Within r2SCAN, As on Si's site at the Si core of the Lomer edge dislocation in SiC in F-43m (Burgers vector 1/2⟨110⟩, line along ⟨110⟩, glide plane (001), core structure: 5/7 ring, one defect per 12.3 Å of line) (remark: the crystal between the cell's cores is strongly sheared) is found to have a nearest-neighbor distance of As at the dislocation core, charge state +1 of 1.87 Å, a Löwdin atomic charge of As at the dislocation core (defect charge state +1) of 0.86 e, a separation between the most favourable binding site and the centre of the dislocation core in charge state +1 of 2.4 Å and a ΔV/V (Voronoi) of its most favorable site in the clean core (q = +1) of 13.5 %.